We ran HSE06 on nitrogen substituting for oxygen in amorphous InGaZnO4 with a low density of 5.53 g/cm³ (where the host O had bonds of 1.86 Å to Ga, 1.96 Å to Zn and 2.11 Å to In) (remark: a learned potential made the glass; not checked against measurements, and a related check on crystals missed; one site in one model) and found that its O vacancy filling energy relative to ½N2 (q = 0 empty, q = -1 filled, EF at the CBM, negative if exothermic) is 0.01 eV and its O vacancy filling energy relative to ½N2 (q = +2 empty, q = -1 filled, EF at the CBM, negative if exothermic) is -0.14 eV.